{"compound": "HfCuGe", "space_group": "I4/mmm", "method": "r²SCAN", "mean Bader basin volume (Hf) [Å³]": 14.7, "mean Bader basin volume (Cu) [Å³]": 13.0, "mean Bader basin volume (Ge) [Å³]": 20.0}
{"compound": "monoclinic PoI", "space_group": "C2/m, #12", "method": "r2SCAN+rVV10", "mean Bader basin volume (Po) [Å³]": 35.5, "mean Bader basin volume (I) [Å³]": 46.5}